Simulation summary

At the r2SCAN with half a core hole level, an O atom (of a hydroxyl; neighbours In at 2.11 Å (which has 6 O), In at 2.14 Å (6 O); H at 0.980 Å; 0.98 Å from the defect) at interstitial H (charge +1; as a hydroxyl; nearest metals In at 2.6 Å, Zn at 2.6 Å, In at 2.6 Å, Ga at 2.7 Å and Zn at 2.9 Å) in amorphous InGaZnO4 (cooled at 3 K/ps) (1 eV broadening, energy scale calibrated to ZnO's measured peak) (remark: such values missed their lab check; a learned potential made the glass; includes a lasting rearrangement of the glass) shows an O K-edge onset energy (σ = 0.25 Mb) of 533.18 eV, an O K-edge XAS centroid (528–548 eV) of 539.89 eV and an E_peak of the O K-edge absorption (single peak) of 539.6 eV.